Q: What does MACE-MPA-0 (machine-learned potential) give for potassium chloride (KCl<sub>2</sub>) (I4/mmm)?
A: The volume is 35.9 Å³/atom.

Q: What does vdW-DF give for HgAg<sub>2</sub>GeTe<sub>2</sub>S<sub>2</sub> (C2)?
A: The volume is 29.2 Å³/atom.

Task: estimate the PET-OMAD-S (machine-learned potential) result for Li3YSc2S3Te3 (P31m) (+0.8% biaxial strain in the (10-10) plane).
Answer: volume 24.3 Å³/atom

Q: What does HSE give for Ga<sub>5</sub>InAs<sub>3</sub>Sb<sub>3</sub> (P3m1) (+2.4% biaxial strain parallel to (0001))?
A: The volume is 27.8 Å³/atom.

Q: What does GGA-PBEsol give for Ga2S2Se (Imm2)?
A: The volume is 22.1 Å³/atom.

Task: estimate the vdW-DF3-opt1 result for vanadium sulfide (V<sub>2</sub>S) (P4/nmm).
Answer: volume 13.8 Å³/atom

Q: What does r²SCAN+rVV10 give for Ni<sub>3</sub>Ru<sub>3</sub>WMo<sub>2</sub>Nb<sub>3</sub> (P-1)?
A: The volume is 14.2 Å³/atom.

Task: estimate the r²SCAN result for the Nb-Cu-Ag compound NbCuAg (P6<sub>3</sub>/mmc).
Answer: volume 15.3 Å³/atom

Q: What does MACE-MPA-0 (machine-learned potential) give for Sn<sub>4</sub>PbSeTe<sub>4</sub> (I4mm)?
A: The volume is 32.4 Å³/atom.

Task: estimate the PET-OMAD-S (machine-learned potential) result for Ge<sub>13</sub>C (I-4m2) (+2% biaxial strain parallel to (001)).
Answer: volume 21.4 Å³/atom

Task: estimate the HSE result for defect stannite Ga<sub>2</sub>ZnS<sub>4</sub>.
Answer: volume 21.1 Å³/atom

Q: What does HSE give for TlLi<sub>2</sub>PBr<sub>6</sub> (R-3)?
A: The volume is 30.5 Å³/atom.